First-principles data

α-cristobalite SiO$_{2}$(101) surface with 4.9 single silanol groups per nm², band of the bend of OH bonded to Hf (mixed with the torsion of OH bonded to Si; one mode per cell) at the reacting site before the step O-HfCl2(OH)* + H2O → O-HfCl(OH)2* + HCl (earlier: HfCl4 binds at O-H and loses Cl as HCl, then H2O replaces the grafted group's Cl with OH, releasing HCl), supercell cross-section 1.6 nm² by rev-vdW-DF2 (remark: such values missed their lab check in r2SCAN+rVV10) → harmonic vibrational wavenumber ν̃ 615 cm^-1